Calculated properties

GaAs, gallium–tellurium complex (Ga_As–Te_As), charge 0, spin 1/2, about Cs symmetry, nucleus: As with 4 Ga at 2.43 to 2.49 Å, 3.96 Å from the atom with the most spin, mean of 2 alike by PBEsol on HSE06 geometries → quadrupole coupling eQVzz/h of ⁷⁵As -19.3 MHz, net spin on the atom (in its Voronoi cell) 0.027 electrons